Computed values

Within PBE, a (11-20)-oriented surface of gallium phosphide (space group R-3m) (thickness t = 7.8 Å) is found to have a calculated minimum vertical band gap of 1.073 eV. In the lab, bulk GaP (F-43m) shows a smallest direct gap of 2.9 eV (0 K).

S-site P (P_S) in TaInS2 (space group P3m1) (1 out of 18) was studied in PBEsol, where its density of states within about 0.4 eV of the Fermi energy equals 0.348 states/eV per atom.

Within SevenNet-0 (machine-learned potential), neutral Si on the Ge site (Si_Ge) (site 1 of 2) in SnGe2Si3N8 (space group Pm) (42-atom host supercell, chemical potentials taken from the elemental phases) is found to have a formation energy E_f of -2.4 eV.

A neutral Li vacancy (site 2 of 2) in Li3BS3 (space group Pnma) (28-atom cell, from the pure elements) was studied in PBEsol+D3(BJ) (remark: doubtful: it includes the strain energy of another functional's geometry), where its formation energy E_f equals 3.7 eV.

O-site N (N_O) (3-fold site) in Au2ZnSiO4 (space group P-3m1) (25% N doping) was studied in LDA (remark: doubtful), where its density of states within about 0.4 eV of the Fermi energy equals 0.386 states/eV per atom.

The (010) surface of HfGeO4 (space group Cmmm) (10.0 Å film) was studied in HSE06@PBE, where its calculated bandgap energy equals 2.5 eV.

A (11-20)-oriented surface of TaNbC (space group P3m1) (thickness t = 4.7 Å) was studied in PBE, where its work function equals 3.5 eV.

Within PBEsol, a (100)-oriented surface of Hf4N3 (space group I4/mmm) (thickness t = 9.0 Å) is found to have a calculated bandgap energy of 0.0 eV.

Within PBEsol, InGaAs2 (space group Cm) is found to have a shortest interatomic distance of 2.459 angstrom.

Within HSE06@PBE, a (100)-oriented surface of GaAlN2 (space group Pmn21) (thickness t = 4.8 Å) is found to have a calculated minimum vertical band gap of 2.736 eV.

Within HSE06, C substituting for N (site 4 of 4) in Sc2InN3 (space group C2/m) (8.33% C) is found to have a calculated largest energy gap near the Fermi level of 0.699 eV, a calculated energy of the lowest unoccupied state relative to the highest occupied state of 0.000 eV, a net spin magnetisation per cell of 1 μ_B and a largest atomic spin magnetic moment of 0.300 μ_B.

Within r2SCAN+D3(BJ), a (10-10)-oriented surface of hexagonal Laves phase HfAl2 (thickness t = 9.1 Å) is found to have a density of states within about 0.2 eV of the Fermi energy of 0.407 states/eV per atom.

Within PBE, Zn-site Cd (Cd_Zn) in cubic rubidium zinc fluoride (1 out of 8) (remark: doubtful: it includes the strain energy of another functional's geometry) is found to have a ΔE_sub of 0.5 eV.

Mo3GeSi5 (space group Cm) was studied in PBEsol, where its average bond length from Mo to its 10 closest atoms equals 2.622 angstrom.

A two-dimensional (2D) nanosheet of Bi2Sb2Se3Te3 (space group Pm) (1 layer thick) was studied in PBE+D3(BJ), where its average nearest-neighbour interatomic distance equals 2.903 angstrom, its thickness excluding van der Waals radii equals 7.677 angstrom, its unit cell dimension a equals 4.175 angstrom and its unit-cell parameter b equals 7.195 angstrom.

Within PBE, a thin (11-20)-oriented layer of AlBN2 (thickness ≈ 8 Å, indexed as {110} in the underlying cubic cell, As substituted for the outermost Al) is found to have an electron affinity χ of 3.2 eV.

Within r2SCAN, a (001)-oriented surface of PdSn4 (space group Ccce) (thickness t = 9.6 Å) is found to have a work function of 4.5 eV.

Within PBEsol, Hf2SnSiO8 (space group I-4m2) is found to have a V/N of 12 Å³ per atom.

Within PBE, a neutral Al-site vacancy (V_Al) (site 2 of 3) in GaAlAs2 (space group P3m1) (48 atoms/cell) (remark: doubtful: the moment doesn't fit the electron count, so bands are partly filled on this k-mesh) is found to have a net spin magnetisation per cell of 0.807 μ_B and a largest atomic spin magnetic moment of 0.132 μ_B.

Within LDA, a (11-20)-oriented surface of ilmenite magnesium metastannate (thickness t = 7.9 Å) is found to have an E_vac − E_VBM of 7.1 eV.

Within PBEsol, Zn-site Ni (Ni_Zn) (site 1 of 4) in MgZnO2 (space group Cm) (12.5% Ni doping) is found to have a net spin magnetisation per cell of 1.999 μ_B and a largest atomic spin magnetic moment of 1.537 μ_B.

A thin (11-20)-oriented layer of Ce2NAs (thickness: approx. 8 Å, indexing: ordered cell, substitution: La for outermost Ce) was studied in r2SCAN, where its largest atomic spin magnetic moment equals 0.742 μ_B.

A neutral P-site vacancy (V_P) in GaAlP2 (space group P-4m2) (32 atoms/cell) was studied in PBE (remark: doubtful), where its net spin magnetisation per cell equals 0.473 μ_B and its largest atomic spin magnetic moment equals 0.041 μ_B.

Within PBEsol, SrHfTaNbO8 (space group Cm) is found to have an average bond length from Ta to its 6 closest atoms of 1.984 angstrom and an average bond length from Nb to its 6 closest atoms of 2.009 angstrom.